Computed values

DFT-HSE06 run on Ga5ScN6 [Pmm2] finished: theoretical lowest direct band-gap energy E_dir = 3.186 eV
DFT-HSE06 run on Mg7S5Se2 [R-3m] finished: theoretical band gap = 2.9 eV
DFT-PBEsol run on GaAsO4 [P21/c] (remark: without LO-TO splitting) finished: maximum zone-center phonon frequency (no LO-TO splitting) = 791 cm-1
DFT (LDA) run on RhAgCuAl5 [P3m1] finished: DOS within ~0.2 eV of EF = 0.340 states/eV per atom